First-principles data

HfRuI6 (P-31m); TASK (remark: doubtful); mean electron mass 1.23 m_e
Ti6Y2N (P-3m1); r²SCAN; volume 19 Å³/atom